[rVV10] WNbS3Te in P3m1: enthalpy of formation = -0.78 eV atom⁻¹
[PBEsol] Sn₂TaSe₄Te₂ in C2/m, monoclinic: lattice parameter a = 13.96 Å, lattice constant b = 3.704 Å, lattice parameter c = 9.499 Å, density = 6.841 g/cc, avg. NN distance r_NN = 2.671 Å, lattice parameter β (conventional cell) = 102.0 degrees